Simulation summary

At the MS2 level, orthorhombic Mo1 O9 W2 (Cmmm) (remark: doubtful: it includes the strain energy of another functional's geometry) shows an enthalpy of formation of -2.1 eV/atom.
According to r²SCAN+rVV10, rhombohedral Ru4 Si3 Sn1 (R3) has an enthalpy of formation of -0.4 eV/atom.
According to LDA, TiNiSi4 (P4/mmm) has an enthalpy of formation of -0.5 eV/atom.
At the r2SCAN level, trigonal Mo3 N4 V1 (P-3m1) shows an enthalpy of formation of -0.7 eV/atom.
At the PBEsol level, rhombohedral Cs2 O6 S1 Se1 Zn1 (R-3m) (R-3m order with 100% unlike pairs) shows an enthalpy of formation of -1.5 eV/atom.
At the PET-OMat-S (machine-learned potential) level, trigonal Mn1 Mo1 P2 (P-3m1) shows an enthalpy of formation of -0.6 eV/atom.
According to MACE-MPA-0+D3(BJ) (machine-learned potential), rhombohedral Al2 Ca1 Hf1 O6 (R32) has an enthalpy of formation of -3.3 eV/atom.
According to PBE, hexagonal Br1 Ca1 H1 (P63/mmc) has an enthalpy of formation of -1.3 eV/atom.
According to PBEsol, AlB2-type TaB2 (P6/mmm) has an enthalpy of formation of -0.7 eV/atom. In the lab, it shows a formation enthalpy of -209.2 kJ/mol (hexagonal, 298 K).
According to PET-OMat-S (machine-learned potential), trigonal Al1 Ga1 In1 Sb3 (P3m1) has an enthalpy of formation of -0.1 eV/atom.
According to PBE+U, orthorhombic Cr3 O9 Rb1 Ta1 (Pmn21) has an enthalpy of formation of -2.4 eV/atom.
At the PBEsol level, monoclinic Lu1 O7 Sc1 Si2 (C2) shows an enthalpy of formation of -3.2 eV/atom.